CI2Sc2 (No. 164) by r2SCAN+rVV10 -> bulk modulus 44 GPa
BaIrGe3 (P4/nmm) by DFT (r2SCAN) -> bulk modulus 82 GPa
B3La3N (No. 2) by DFT (r2SCAN) -> bulk modulus 67 GPa
RaHfO3 (Pm-3m) by DFT (r2SCAN) -> bulk modulus 168 GPa
CaIr2Si2 (No. 129) by DFT (r2SCAN) -> bulk modulus 165 GPa
Ba8Ca3HgO24Se4 (No. 221) by DFT (r2SCAN) -> bulk modulus 124 GPa
Ag2CdS2Se2Sn (No. 10) by r2SCAN+rVV10 -> bulk modulus 76 GPa
famatinite As4Ga3In by r2SCAN+rVV10 -> bulk modulus 71 GPa
Hf2N10Ta6Y (No. 6) by DFT (PBEsol) -> bulk modulus 260 GPa
Mn2N5W3 (No. 187) by DFT (r2SCAN) -> bulk modulus 279 GPa
BaCrP (No. 129) by r2SCAN+rVV10 -> bulk modulus 24 GPa
CaRh3Te6 (No. 162) by DFT (r2SCAN) -> bulk modulus 42 GPa
N6Re3Zn (No. 193) by DFT (PBEsol) -> bulk modulus 179 GPa
MgPdTe (No. 216) by DFT (PBEsol) -> bulk modulus 86 GPa
MgP2Se6Zn8 (No. 44) by r2SCAN+rVV10 -> bulk modulus 67 GPa
ErMn2Si2 (No. 139) by DFT (r2SCAN) -> bulk modulus 133 GPa